First-principles data

When H* on Ir(111) with 2.9 pre-adsorbed CH₂CHCH₂* per nm² (1.03 nm² surface supercell) is calculated with rev-vdW-DF2, the shortest H–Ir bond length between adsorbate and surface is 1.61 angstrom.